Calculated properties

Q: What does DFT (PBEsol) give for an Ag₂AsS₄Tl(010) slab in I222 (13.6 Å film)?
A: The surface energy is 0.2 J/m².

Q: What does DFT (r2SCAN) give for an InZnZr₄(100) slab in C2/m (14.6 Å film)?
A: The surface energy is 2.2 J/m².

Task: estimate the hybrid DFT (HSE06) result for a Hf₂N₄NbV(010) slab in Cm (7.8 Å film) (remark: doubtful: it includes the strain energy of another functional's geometry).
Answer: surface energy 2.7 J/m²

Q: What does hybrid DFT (HSE06) give for a Hf₂Rh₃Ti(101) slab in P4/mmm (8.8 Å film) (remark: doubtful: it includes the strain energy of another functional's geometry)?
A: The surface energy is 2.2 J/m².

Task: estimate the DFT (r2SCAN) result for an Al₂Fe₅(101̄1) slab in R3̄m (10.2 Å film) (remark: doubtful: it includes the strain energy of another functional's geometry).
Answer: surface energy 2.6 J/m²

Task: estimate the BEEF-vdW result for an AlIn₂Zr₃(110) slab in P4/mmm (8.7 Å film) (remark: doubtful: it includes the strain energy of another functional's geometry).
Answer: surface energy 1.4 J/m²

Task: estimate the DFT (r2SCAN) result for the (001) surface of ZrCo4Ge6 in I-42m (12.8 Å film).
Answer: surface energy 1.3 J/m²

Task: estimate the SevenNet-0 (machine-learned potential) result for a GeNi₃Si₂(100) slab in P2₁/m (11.4 Å film).
Answer: surface energy 1.3 J/m²